compound, space group, theory, remark, result
YCa₂Ba, P4/mmm, MACE-MPA-0 (machine-learned potential), doubtful: it relaxed to a cell whose proportions differ from the given one's by over 8%, elastic stiffness coefficient c44 16.08 GPa; ν_VRH 0.285; longitudinal sound velocity vl (polycrystalline) 3.225 km/s; transverse wave speed cT in a polycrystalline solid 1.768 km/s; θD from elastic constants 167.3 K
Au₂SrTe₂, I4/mmm, PET-OMAD-S (machine-learned potential), -, elastic stiffness coefficient c44 12.28 GPa; ν_VRH 0.363; longitudinal sound velocity vl (polycrystalline) 2.894 km/s; transverse wave speed cT in a polycrystalline solid 1.343 km/s; θD from elastic constants 152.3 K
Sr3S2Se, P-3m1, PET-OMAD-S (machine-learned potential), -, elastic stiffness coefficient c44 38.83 GPa; ν_VRH 0.240; longitudinal sound velocity vl (polycrystalline) 4.650 km/s; transverse wave speed cT in a polycrystalline solid 2.721 km/s; θD from elastic constants 297.1 K
ZnCuIr₂, P4mm, PET-MAD-S 1.6 (machine-learned potential), -, elastic stiffness coefficient c44 113.5 GPa; ν_VRH 0.286; longitudinal sound velocity vl (polycrystalline) 4.466 km/s; transverse wave speed cT in a polycrystalline solid 2.443 km/s; θD from elastic constants 341.6 K
ZnCaO₂, I4₁/amd, SevenNet-0 (machine-learned potential), -, elastic stiffness coefficient c44 40.02 GPa; ν_VRH 0.322; longitudinal sound velocity vl (polycrystalline) 6.242 km/s; transverse wave speed cT in a polycrystalline solid 3.201 km/s; θD from elastic constants 464.4 K
CuMgP, F-43m, DFT (PBEsol), -, elastic stiffness coefficient c44 41.08 GPa; ν_VRH 0.299; longitudinal sound velocity vl (polycrystalline) 5.903 km/s; transverse wave speed cT in a polycrystalline solid 3.159 km/s; θD from elastic constants 416.7 K
Sn₂CdSrP₄, I-4, PET-OMat-S (machine-learned potential), -, elastic stiffness coefficient c44 17.64 GPa; ν_VRH 0.384; longitudinal sound velocity vl (polycrystalline) 3.726 km/s; transverse wave speed cT in a polycrystalline solid 1.616 km/s; θD from elastic constants 177.1 K
AgCa₂LiCl₆, R3, PET-MAD-S 1.6 (machine-learned potential), -, elastic stiffness coefficient c44 13.60 GPa; ν_VRH 0.342; longitudinal sound velocity vl (polycrystalline) 4.178 km/s; transverse wave speed cT in a polycrystalline solid 2.048 km/s; θD from elastic constants 235.5 K
Ca₅Sb₂OTe, P4/mmm, SevenNet-0 (machine-learned potential), -, elastic stiffness coefficient c44 18.23 GPa; ν_VRH 0.294; longitudinal sound velocity vl (polycrystalline) 4.245 km/s; transverse wave speed cT in a polycrystalline solid 2.295 km/s; θD from elastic constants 251.9 K
ordered In₀.₂Ga₀.₄Al₀.₄N, R3m, SevenNet-l3i5 (machine-learned potential), -, "elastic stiffness coefficient c44 65.89 GPa; ν_VRH 0.284; hardness (Vickers, empirical estimate) 12.31 GPa; longitudinal sound velocity vl (polycrystalline) 7.222 km/s; transverse wave speed cT in a polycrystalline solid 3.964 km/s; θD from elastic constants 572.9 K"
In₃Pd₂Au, P4/mmm, PET-MAD-S 1.6 (machine-learned potential), -, elastic stiffness coefficient c44 23.28 GPa; ν_VRH 0.434; longitudinal sound velocity vl (polycrystalline) 3.329 km/s; transverse wave speed cT in a polycrystalline solid 1.137 km/s; θD from elastic constants 146.1 K
CaAgTeI, R-3m, PET-OMat-S+D3(BJ) (machine-learned potential), -, elastic stiffness coefficient c44 8.39 GPa; ν_VRH 0.312
Be₂BaAs₂, I4/mmm, DFT (PBEsol), -, elastic stiffness coefficient c44 38.87 GPa; ν_VRH 0.234; longitudinal sound velocity vl (polycrystalline) 4.749 km/s; transverse wave speed cT in a polycrystalline solid 2.799 km/s; θD from elastic constants 345.2 K
Al₄NP₂As, R3m, GFN1-xTB (tight binding), -, "elastic stiffness coefficient c44 26.97 GPa; ν_VRH 0.320; hardness (Vickers, empirical estimate) 4.489 GPa; longitudinal sound velocity vl (polycrystalline) 6.350 km/s; transverse wave speed cT in a polycrystalline solid 3.268 km/s; θD from elastic constants 406.2 K"
AlRuMo₆C₄, P-6m2, PET-MAD-S 1.6 (machine-learned potential), -, elastic stiffness coefficient c44 103.9 GPa; ν_VRH 0.327; longitudinal sound velocity vl (polycrystalline) 6.673 km/s; transverse wave speed cT in a polycrystalline solid 3.384 km/s; θD from elastic constants 491.4 K
ordered ZnSe₀.₂Te₀.₈, R3m, PET-OMat-S (machine-learned potential), -, elastic stiffness coefficient c44 18.23 GPa; ν_VRH 0.298; longitudinal sound velocity vl (polycrystalline) 3.679 km/s; transverse wave speed cT in a polycrystalline solid 1.975 km/s; θD from elastic constants 215.2 K
BiAu₃Na₂KSb, R3m, SOGGA, -, elastic stiffness coefficient c44 20.47 GPa; ν_VRH 0.271; longitudinal sound velocity vl (polycrystalline) 2.557 km/s; transverse wave speed cT in a polycrystalline solid 1.434 km/s; θD from elastic constants 161.5 K
TlLi₂I₃, P-4m2, PET-MAD-S 1.6 (machine-learned potential), -, elastic stiffness coefficient c44 6.06 GPa; ν_VRH 0.330; longitudinal sound velocity vl (polycrystalline) 2.253 km/s; transverse wave speed cT in a polycrystalline solid 1.135 km/s; θD from elastic constants 116.5 K
MgCa₂NSb, P4/mmm, optPBE-vdW, -, elastic stiffness coefficient c44 62.94 GPa; ν_VRH 0.178; longitudinal sound velocity vl (polycrystalline) 5.916 km/s; transverse wave speed cT in a polycrystalline solid 3.702 km/s; θD from elastic constants 439.8 K
Zn₃Au, Pm-3m, AM05, -, elastic stiffness coefficient c44 30.31 GPa; ν_VRH 0.391; longitudinal sound velocity vl (polycrystalline) 3.711 km/s; transverse wave speed cT in a polycrystalline solid 1.568 km/s; θD from elastic constants 216.2 K
InAl₄P₃Bi₂, R3m, DFT (PBEsol), -, elastic stiffness coefficient c44 24.60 GPa; ν_VRH 0.299; longitudinal sound velocity vl (polycrystalline) 4.450 km/s; transverse wave speed cT in a polycrystalline solid 2.384 km/s; θD from elastic constants 269.0 K
Zr₃C₂S, P6₃/mmc, MACE-MPA-0 (machine-learned potential), -, elastic stiffness coefficient c44 139.2 GPa; ν_VRH 0.225; longitudinal sound velocity vl (polycrystalline) 7.755 km/s; transverse wave speed cT in a polycrystalline solid 4.617 km/s; θD from elastic constants 622.5 K
ordered GeS₀.₅Se₀.₅, R-3m, DFT (PBEsol), -, elastic stiffness coefficient c44 72.99 GPa; ν_VRH 0.202; longitudinal sound velocity vl (polycrystalline) 5.112 km/s; transverse wave speed cT in a polycrystalline solid 3.124 km/s; θD from elastic constants 377.0 K
SrTi2Pt2, I4/mmm, PET-OMat-S (machine-learned potential), -, elastic stiffness coefficient c44 37.38 GPa; ν_VRH 0.323; longitudinal sound velocity vl (polycrystalline) 4.092 km/s; transverse wave speed cT in a polycrystalline solid 2.094 km/s; θD from elastic constants 252.0 K